First-principles data

| Formula | Space group | Case | Method | Remark | Formation energy [eV] |
|---|---|---|---|---|---|
| NaSb2 | Fd-3m, #227 | neutral Vac(Sb) defect, Sb-rich limit, 48-atom supercell | DFT (r2SCAN) | doubtful: the cell's symmetry or starting geometry may have kept it from a lower structure | 0.53 |
| In5GaP6 | P-4m2, #115 | neutral Vac(P) defect (site 1 of 3), 24-atom supercell, referenced to the pure elements | DFT-PBEsol | - | 2.62 |
| Pt5Rh3 | I4/mmm, #139 | neutral Vac(Pt) defect (next to 8 Pt and 4 Rh), Pt-rich limit, 32-atom supercell | DFT-PBEsol | - | 1.16 |
| elemental silicon (Si) | - | neutral Li(i) defect, 54-atom supercell, referenced to the pure elements | MACE-MPA-0 (machine-learned potential) | - | 0.30 |